When a neutral missing tantalum atom (next to 3 S and 3 Se) in TaMoSSe3 (P3m1, #156) (48-atom cell, chemical potentials of the pure elements) is calculated with HSE06+D3(BJ) (remark: doubtful: it includes the strain energy of another functional's geometry), the formation energy is 4.7 eV.